DFT results

LDA predicts that cubic PuSi₃ in Pm3̄m (remark: not the ground state) has a B_0 of 117 GPa.
WC predicts that CrIr2Te4 in C2/m has a computed electronic band gap of 0.00 eV.
PBEsol predicts that orthorhombic Ni₅PtFeMn in Amm2 ([100] axis strained uniaxially by +2%) has a volume of 11.5 Å³/atom.
BEEF-vdW gives rhombohedral LuMg₂SbO₆ in R3 a formation energy from the elements of -2.58 eV/atom.